compound & symmetry & system & lab value & theory & remark & result \\
\hline
In2AsP & P-4m2 & (100) surface, ending in InAs over InP, from the bulk band edges & - & hybrid DFT (HSE06) & - & ionization potential (IP) 5.35 eV \\
m-gallium telluride & - & H$_{\mathrm{i}}$ center & - & hybrid DFT (HSE06) & - & (-1/+1) defect level above the top of the valence band 0.96 eV; (-1/+1) defect level below the bottom of the conduction band 0.72 eV \\
manganese mononitride & #59 & (010) surface plane, N termination above Mn & - & DFT (r2SCAN) & - & site-projected magnetic moment of the outermost Mn atoms 2.76 Bohr magnetons \\
Zn$_2$Ho & #74 & (001) surface plane, 2 Zn termination above Ho & - & DFT (r2SCAN) & - & shift of the outer Zn atoms toward the vacuum, relative to the slab midplane -0.14 Å \\
ZnPtPdCa$_2$ & #44 & (110) surface plane, Zn termination above Ca & - & DFT (r2SCAN) & - & E$_{vac}$ − E$_F$ 3.30 eV \\
KBOF$_2$ & #14 & Be$_{\mathrm{B}}$ center, site 4e at 0.08 0.15 0.18, in the growth that favours it most & - & r2SCAN with HSE06 band edges & - & defect formation energy E^f for a mid-gap Fermi level 0.54 eV \\
scheelite scandium vanadate & - & (001) surface plane, 2 O termination above ScV, from the bulk band edges & - & DFT (r2SCAN) & - & ionization potential (IP) 8.06 eV \\
gamma-yttrium disilicate & - & Y$_{\mathrm{i}}$ center, in the growth that favours it most & - & r2SCAN with HSE06 band edges & further charges may be stable & defect formation energy E^f for a mid-gap Fermi level 2.12 eV \\
C$_2$H$_3$BF$_4$LiN & #14 & - & - & r2SCAN+rVV10 & - & E$_{exf}$ per unit area 16.5 meV/Å²; exfoliation energy per atom 24 meV atom⁻¹; IE (monolayer) 8.61 eV; depth of the monolayer conduction band minimum below the vacuum level 0.69 eV; overall nucleus-to-nucleus thickness of the 2D sheet 6.68 Å \\
TbKS$_2$ & #166 & K$_{\mathrm{Tb}}$ center & - & r2SCAN+rVV10 with HSE06 band edges & further charges may be stable; 4f levels left out & (-2/-1) defect level above the top of the valence band 0.98 eV; (-2/-1) defect level below the bottom of the conduction band 2.21 eV \\
C$_8$H$_8$DyNO$_9$ & #2 & (101) surface plane, O termination above O and H, from the bulk band edges & - & r2SCAN+rVV10 & 4f levels left out & ionization potential (IP) 6.13 eV \\
Zr6NiAl2 & P-62m & (0001) surface, ending in Zr3Al2 over Zr3Ni & - & DFT (r2SCAN) & - & E$_{vac}$ − E$_F$ 3.32 eV \\
gamma-silicon nitride & #227 & (100) surface plane, a half-occupied layer of Si termination above Si$_2$N$_4$, from the bulk band edges & Si3N4 (amorphous): electron affinity 2.1 eV & hybrid DFT (HSE06) & - & E$_{vac}$ − E$_{CBM}$ 2.82 eV \\
BaSi$_2$O$_2$N$_2$ & #60 & barium vacancy (V$_{\mathrm{Ba}}$) diffusion, ion charge: 2, path: the easiest & - & r2SCAN on a learned potential's paths & - & diffusion barrier 0.74 eV \\
Cu2CdSi0.5Ge0.5S4 & Pmn21 & random alloy & - & DFT (r2SCAN) & - & formation energy from the elements -0.58 eV atom⁻¹ \\
breyite (calcium metasilicate) & #2 & N$_{\mathrm{O}}$ center, site 2i at 0.45 0.69 0.86 & - & hybrid DFT (HSE06) & - & (+1/+2) defect level above the top of the valence band 0.72 eV; (+1/+2) defect level below the bottom of the conduction band 5.88 eV; (0/+1) defect level above the top of the valence band 1.62 eV; (0/+1) defect level below the bottom of the conduction band 4.98 eV; (-1/0) defect level above the top of the valence band 2.48 eV; (-1/0) defect level below the bottom of the conduction band 4.12 eV \\